Calculated properties

When gaseous V(NEtMe)3 (name: tris(ethylmethylamido)vanadium) is calculated with G0W0@ωB97X-D3(BJ)//ωB97X-D3(BJ) (remark: not checked against measurements), the binding energy of occupied level 25, counted from the highest, with levels of like energy grouped is 23.7 eV and the binding energy of occupied level 26, counted from the highest, with levels of like energy grouped is 26.8 eV.

When gaseous W(CO)5(NMe3) (name: pentacarbonyl(trimethylamine)tungsten) is calculated with G0W0@ωB97X-D3(BJ)//ωB97X-D3(BJ) (remark: not checked against measurements), the binding energy of occupied level 25, counted from the highest, with levels of like energy grouped is 34.1 eV.

We ran G0W0@ωB97X-D3(BJ)//ωB97X-D3(BJ) on gaseous Cu(acac)(C2Me2) (name: (acetylacetonato)(2-butyne)copper) (remark: not checked against measurements) and found that its binding energy of occupied level 25, counted from the highest, with levels of like energy grouped is 22.2 eV, its binding energy of occupied level 26, counted from the highest, with levels of like energy grouped is 23.5 eV, its binding energy of occupied level 27, counted from the highest, with levels of like energy grouped is 24.0 eV, its binding energy of occupied level 28, counted from the highest, with levels of like energy grouped is 24.1 eV, its binding energy of occupied level 29, counted from the highest, with levels of like energy grouped is 25.3 eV and its binding energy of occupied level 30, counted from the highest, with levels of like energy grouped is 30.8 eV.

We ran G0W0@ωB97X-D3(BJ)//ωB97X-D3(BJ) on gaseous mmp (name: 1-methoxy-2-methyl-2-propoxyl radical) (remark: not checked against measurements) and found that its binding energy of occupied level 25, counted from the highest, with levels of like energy grouped is 24.9 eV, its binding energy of occupied level 26, counted from the highest, with levels of like energy grouped is 30.0 eV, its binding energy of occupied level 27, counted from the highest, with levels of like energy grouped is 31.4 eV and its binding energy of occupied level 28, counted from the highest, with levels of like energy grouped is 32.2 eV.

When gaseous MoO2H(iPr-amd) (name: (N,N'-diisopropylacetamidinato)hydridodioxomolybdenum) is calculated with G0W0@ωB97X-D3(BJ)//ωB97X-D3(BJ) (remark: not checked against measurements), the binding energy of occupied level 25, counted from the highest, with levels of like energy grouped is 22.6 eV, the binding energy of occupied level 26, counted from the highest, with levels of like energy grouped is 24.0 eV, the binding energy of occupied level 27, counted from the highest, with levels of like energy grouped is 24.3 eV, the binding energy of occupied level 28, counted from the highest, with levels of like energy grouped is 25.5 eV, the binding energy of occupied level 29, counted from the highest, with levels of like energy grouped is 27.0 eV and the binding energy of occupied level 30, counted from the highest, with levels of like energy grouped is 27.5 eV.